Calculations on the (100) face of MoGeSi (No. 31) (8.4 Å thick layer) with MACE-MPA-0 (machine-learned potential) yield a surface energy of 2.1 J/m^2.